At the r2SCAN level, PdAgZnIn (space group F-43m) shows a DOS within ~0.2 eV of EF of 0.268 states/eV per atom and an average Fermi velocity of 13.05 10⁵ m/s. According to PET-OMAD-S (machine-learned potential), a neutral Ge-on-Sc antisite defect (site 3 of 3) in Sc₅GeSe₅ (space group P-1) (33-atom cell, from the pure elements) has an E_f of 3.5 eV. At the r2SCAN level, a Ni₄InSb(110) slab (space group Cmcm) (10.9 Å film) shows a surface energy per unit area of 1.5 J/m^2. According to PBEsol, Ag₂CdSnS₂Se₂ (space group P1) has an average volume per atom of 25 Å3/atom.